Simulation summary

crystal  symmetry  case  method  remark  result
Fe2Ba3O5Te  P4/mmm  neutral point defect v_O (site 1 of 2), 33-site supercell, all Δμ = 0 relative to the elemental phases  PBEsol  not the ground state  defect formation enthalpy ΔHf 2.60 eV
Ge3Si4C3  Cm  neutral Ge vacancy (next to 4 Si), 30-atom cell  HSE06  -  density of electronic states g(E) within roughly 0.4 eV on either side of the Fermi level 0.135 states/eV per atom
ordered W0.875Mo0.125  R-3m  neutral point defect v_W (site 2 of 3), 32-atom supercell, Mo-rich conditions  r²SCAN+D3(BJ)+SOC  doubtful: it includes the strain energy of another functional's geometry  defect formation enthalpy ΔHf 3.80 eV
ordered MgIn0.8Ga0.2  P4/mmm  neutral point defect v_In (site 2 of 2), 40-site supercell, all Δμ = 0 relative to the elemental phases  PET-OMat-S (machine-learned potential)  doubtful: it relaxed to a cell whose proportions differ from the given one's by over 8%  defect formation enthalpy ΔHf 0.73 eV
La2Pd4Pt2Ga  C2/m  -  MACE-MPA-0 (machine-learned potential)  -  compression modulus 110 GPa
Fe8Pt4NiPd  Amm2  -  PBEsol  -  magnetic moment 1.58 Bohr magnetons per atom
InGaSb2  Pm  Si substituting for Sb (site 5 of 6), 1 in 12  LDA  doubtful: it includes the strain energy of another functional's geometry  substitution energy E_sub 0.77 eV
Sn2CdMg3O6  Pm  -  AM05  -  theoretical maximum bandgap in the neighbourhood of the Fermi energy 1.412 eV; theoretical E_LUMO − E_HOMO 1.412 eV
Pd6La2B  R-3m  -  r²SCAN+D3(BJ)  -  density of electronic states g(E) within roughly 0.4 eV on either side of the Fermi level 0.297 states/eV per atom
Zr3TaS8  R-3m  sheet, 1 layer  HSE06+D3(BJ)  doubtful: it includes the strain energy of another functional's geometry  enthalpy of formation -1.52 eV per atom
Cr3Hf2Si  P6_3/mmc  -  LDA  -  density of electronic states g(E) within roughly 0.4 eV on either side of the Fermi level 0.855 states/eV per atom
TaIr  I41/amd  (100) surface, 9.7 Å film  r2SCAN  -  E_surf 3.18 J m-2